First-principles data

Calculations on Y3Co4Al4 (I-43m) with DFT-r2SCAN yield a magnetic moment of 0.0 μB per atom.
With r²SCAN+U, we obtain for FeF2 (Pbcn) a magnetic moment of 0.0 μB per atom. Measurements on FeF2 (amorphous) find a saturation moment per atom of 1.3 μB (film, approximate; saturated at high field, below 21 K, magnetization).
Calculations on CuHgPu2O8 (Pm) with DFT-r2SCAN yield a magnetic moment of 0.0 μB per atom.
With r²SCAN+U, we obtain for Ag3Ni3PdO8 (C2/m) a magnetic moment of 0.1 μB per atom.
Calculations on CrRh3Pt12 (P4/mmm) with DFT-r2SCAN yield a magnetic moment of 0.1 μB per atom.
With DFT-r2SCAN, we obtain for ordered Ni3Sn0.75Ge0.25 (P4/mmm) a magnetic moment of 0.0 μB per atom.
With DFT-r2SCAN, we obtain for Pd4Pt (R-3m) a magnetic moment of 0.4 μB per atom.
Calculations on Li2PbPuS4 (P2/m) with DFT-r2SCAN yield a magnetic moment of 0.0 μB per atom.
Calculations on CaRh3Cu2 (P6/mmm) with DFT-r2SCAN yield a magnetic moment of 0.0 μB per atom.
With DFT-r2SCAN, we obtain for V2Pd9Bi (P4/mmm) a magnetic moment of 0.0 μB per atom.
With r²SCAN+rVV10, we obtain for Tl3La2NpSe6 (C2/m) a magnetic moment of 0.0 μB per atom.
Calculations on HfZrFeRh (F-43m) with DFT-r2SCAN yield a magnetic moment of 0.3 μB per atom.
Calculations on KCaCrCl6 (P-31c) with r²SCAN+U+rVV10 yield a magnetic moment of 0.3 μB per atom.
Calculations on CuMn3Sn2S8 (R3m) with DFT-r2SCAN yield a magnetic moment of 0.0 μB per atom.
Calculations on Sr11Sb10 (I4/mmm) with r²SCAN+rVV10 yield a magnetic moment of 0.0 μB per atom.
Calculations on Tl2BaFe3F12 (C2/m) with r²SCAN+U yield a magnetic moment of 0.2 μB per atom.
Calculations on Tl2TcF6 (P-3m1) with DFT-r2SCAN yield a magnetic moment of 0.0 μB per atom.
With DFT-r2SCAN, we obtain for La2TiPd3Sn4 (P-4m2) a magnetic moment of 0.0 μB per atom.
Calculations on Y2Co14B (P42/mnm) with DFT-r2SCAN yield a magnetic moment of 1.3 μB per atom. In experiments on Y2Co14B (P42/mnm), the saturation moment per atom is 1.08 μB (295 K).
With DFT-r2SCAN, we obtain for BaMg3Pt (Pm-3m) a magnetic moment of 0.1 μB per atom.
Calculations on LiCu2PdCl6 (P1) with DFT-r2SCAN yield a magnetic moment of 0.1 μB per atom.
With r²SCAN+rVV10, we obtain for Ba2UCd2As4 (C2/m) a magnetic moment of 0.0 μB per atom.
Calculations on Ti2PdIn (P2_1/m) with DFT-r2SCAN yield a magnetic moment of 0.0 μB per atom.
Calculations on NaLi2CeCl6 (R3) with r²SCAN+U yield a magnetic moment of 0.1 μB per atom.